- Rb5CuSbAs [R3m]: DFT-PBEsol (remark: doubtful) static permittivity 15.6
- Na2Ga2OSe3 [C2, monoclinic], +1% [010] uniaxial strain: DFT-PBEsol static permittivity 11.5
- hexagonal delafossite ScCuO2, +2% [0001] uniaxial strain: DFT (r2SCAN) static permittivity 12.7
- RbTaSCl4 [C2, monoclinic], +2% equibiaxial strain in (010): DFT (r2SCAN) static permittivity 6.8
- Fr2LuAgBr6 [Fm-3m, cubic]: DFT-PBEsol static permittivity 10.5
- SrHfO3 [Cmcm, orthorhombic], -1.5% equibiaxial strain in (010): DFT (r2SCAN) static permittivity 29.7; vs experimental value: unstrained SrHfO3 (Pnma): static permittivity 31 (ceramic, at 1 MHz)
- MgCd2HgS4 [Pm, monoclinic]: DFT (r2SCAN) static permittivity 10.1
- La2Hf2O7 [C2/m, monoclinic]: r²SCAN+D3(BJ)-ATM static permittivity 11.0; vs experimental value: La2Hf2O7 (pyrochlore, Fd-3m): static permittivity 22 (298 K, approximate, 25 nm epitaxial film on Si(001), high frequency, C-V accumulation capacitance)
- Cs2PdF6 [P-3m1, trigonal]: DFT-PBEsol static permittivity 7.0
- KLuO2 [R-3m]: PBEsol+D4 static permittivity 14.3
- ordered Si0.5Sn0.5 [P6_3mc, hexagonal]: DFT (r2SCAN) (remark: doubtful) static permittivity 14.5
- Rb2NaAsF6 [Fm-3m]: N12 static permittivity 9.6
- ordered Na0.5Rb0.5O [Imm2, orthorhombic]: DFT-PBEsol static permittivity 5.8
- CdMg3S4 [Pmm2]: DFT-PBEsol static permittivity 7.3
- Na2ScSbS4 [P2/m, monoclinic]: DFT (r2SCAN) static permittivity 35.6
- AgZnAsO4 [I-4, tetragonal], +1.5% biaxial strain parallel to (001), zero out-of-plane strain: DFT-PBEsol static permittivity 8.9
- KRbMgZn2Se4 [Cm, monoclinic]: DFT (r2SCAN) static permittivity 14.9
- SrSnO3 [Cmcm, orthorhombic]: r²SCAN+D3(BJ)-ATM static permittivity 11.6; vs experimental value: SrSnO3 (perovskite, Pnma): static permittivity 18 (ceramic, 293 K, at 1 MHz)
- InMoO4F [C2/m], +1.5% uniaxial strain along [001]: DFT-PBEsol static permittivity 6.1
- MgZnPt2O6 [R3, rhombohedral]: DFT (r2SCAN) static permittivity 12.5
- Ba2HgO2Br2 [C2/m, monoclinic]: r²SCAN+D4 static permittivity 9.4
- Zn2InGa3O8 [R-3m]: DFT (r2SCAN) static permittivity 11.1
- YIn2GaN4 [P3m1, trigonal]: DFT-PBEsol (remark: doubtful) static permittivity 13.5
- K2PdTe2 [Immm, orthorhombic]: DFT (r2SCAN) (remark: doubtful) static permittivity 10.7